formula & space group & system & theory & remark & result \\
\hline
GaSb & Fm-3m & - & r2SCAN meta-GGA & - & density of states within about 0.2 eV of the Fermi level 0.533 states/eV per atom; mean Fermi velocity 11.60 10⁵ m/s \\
Ga1 Sb3 Se4 Te2 & No. 160 & +1.6% biaxial strain in (0001), no Poisson relaxation & optB88-vdW & - & density of states within about 0.2 eV of the Fermi level 0.093 states/eV per atom; energy relative to the unstrained cell 4.233 meV/atom; mean in-plane stress, positive in tension 1.474 GPa \\
YScSn & P4/nmm & - & HSEsol & - & density of states within about 0.2 eV of the Fermi level 0.490 states/eV per atom; shear modulus (Hill average) 49.95 GPa; Young's modulus (Hill average) 122.0 GPa; elastic constant C11 118.8 GPa; elastic constant C12 58.37 GPa; elastic constant C13 33.08 GPa \\
Au1 Co1 In3 & No. 156 & pressure: 9 GPa & DFT (PBEsol) & - & density of states within about 0.2 eV of the Fermi level 0.315 states/eV per atom; Drude plasma energy (mean over directions) 4.425 eV; Drude plasma energy (in the basal plane) 4.872 eV; Drude plasma energy (along c) 3.355 eV; resistivity times mean free path, ρλ (mean over directions) 18.26 10⁻¹⁶ Ω m²; resistivity times mean free path, ρλ (in the basal plane) 15.25 10⁻¹⁶ Ω m² \\
CaZnO2 & P4/mmm & - & DFT (PBEsol) & - & density of states within about 0.2 eV of the Fermi level 0.076 states/eV per atom; shear modulus (Hill average) 52.40 GPa; Young's modulus (Hill average) 137.0 GPa; elastic constant C11 257.2 GPa; elastic constant C12 187.2 GPa; elastic constant C13 18.37 GPa \\
Au1 Cu2 In1 & No. 123 & - & HSE06 hybrid DFT & - & density of states within about 0.2 eV of the Fermi level 0.221 states/eV per atom; mean Fermi velocity 13.98 10⁵ m/s \\
La2Co4Bi3As & Amm2 & - & DFT (PBEsol) & - & density of states within about 0.2 eV of the Fermi level 0.836 states/eV per atom; spin polarisation near the Fermi level -43.71 %; largest spin moment on one atom 0.689 μB \\
As1 In3 N1 P1 & No. 156 & pressure: 4 GPa & rev-vdW-DF2 & - & density of states within about 0.2 eV of the Fermi level 0.114 states/eV per atom \\
Cu1 Mg5 Y1 & No. 123 & - & r²SCAN+rVV10+SOC & - & density of states within about 0.2 eV of the Fermi level 0.562 states/eV per atom \\
Ca1 Cu4 P2 & No. 166 & (0001) in-plane biaxial strain of +0.5% & r²SCAN+D3(BJ)-ATM & - & density of states within about 0.2 eV of the Fermi level 0.178 states/eV per atom; energy relative to the unstrained cell 0.609 meV/atom; mean in-plane stress, positive in tension 1.267 GPa \\
Ta1 W7 & No. 123 & - & rMGGAC & doubtful & density of states within about 0.2 eV of the Fermi level 0.319 states/eV per atom \\
Ni5 P1 Te2 & No. 139 & - & HSE06 hybrid DFT & - & density of states within about 0.2 eV of the Fermi level 0.364 states/eV per atom \\
Al2 Pd1 Pt3 Zr2 & No. 156 & keeping the Zr$_2$PdNi$_3$Al$_2$ lattice & DFT (PBEsol) & - & density of states within about 0.2 eV of the Fermi level 0.525 states/eV per atom \\
Au1 In1 Ni1 & No. 74 & +3% strain along [010], no Poisson relaxation & OFR2 & - & density of states within about 0.2 eV of the Fermi level 0.430 states/eV per atom; energy relative to the unstrained cell 6.484 meV/atom; uniaxial stress, positive in tension 3.918 GPa \\
Au1 Ge1 La2 & No. 38 & - & DFT (PBEsol) & - & density of states within about 0.2 eV of the Fermi level 0.848 states/eV per atom; mean Fermi velocity 2.448 10⁵ m/s; shear modulus (Hill average) 25.78 GPa; Young's modulus (Hill average) 68.62 GPa; Drude plasma energy (mean over directions) 2.703 eV; resistivity times mean free path, ρλ (mean over directions) 20.20 10⁻¹⁶ Ω m² \\
Ag1 Pt1 Zn2 & No. 123 & - & rev-vdW-DF2 & - & density of states within about 0.2 eV of the Fermi level 0.285 states/eV per atom \\